{"formula": "BaBi2O4", "sg": "C2/m, monoclinic", "case": "gap: own, wavelength: 532, pitch: 239, height: 266", "xc": "Meep, on r2SCAN", "flat-lens zone efficiency η under 532 nm illumination [%]": 40}
{"formula": "RbLiZn2O3", "sg": "P42/mnm, tetragonal", "xc": "Meep, on r2SCAN with the gap of HSE06", "flat-lens zone efficiency η under 532 nm illumination [%]": 19}
{"formula": "B2S3", "sg": "P21/c, monoclinic", "xc": "Meep, on r2SCAN+rVV10 with the gap of HSE06", "flat-lens zone efficiency η under 532 nm illumination [%]": 45.4}
{"formula": "Ga2Te3", "sg": "Cc, monoclinic", "xc": "Meep, on r2SCAN with the gap of HSE06", "flat-lens zone efficiency η under 532 nm illumination [%]": 9.9}
{"formula": "orthorhombic CaTiO3", "sg": "Pnma", "xc": "Meep, on r2SCAN with the gap of HSE06", "flat-lens zone efficiency η under 532 nm illumination [%]": 47.5}
{"formula": "PbZrO4", "sg": "I41/a, tetragonal", "xc": "Meep, on r2SCAN with the gap of HSE06", "flat-lens zone efficiency η under 532 nm illumination [%]": 57}
{"formula": "BaTeO3", "sg": "P21/m, monoclinic", "xc": "Meep, on r2SCAN+rVV10 with the gap of HSE06", "flat-lens zone efficiency η under 532 nm illumination [%]": 26.8}
{"formula": "ordered Cd0.25Zn0.75Se", "sg": "P-43m, cubic", "xc": "Meep, on r2SCAN+rVV10 with the gap of HSE06", "flat-lens zone efficiency η under 532 nm illumination [%]": 41}